Calculated properties

According to r2SCAN+D3(BJ), Al1 In1 N2 in P3m1, No. 156 has an electron effective mass of 0.18 mₑ.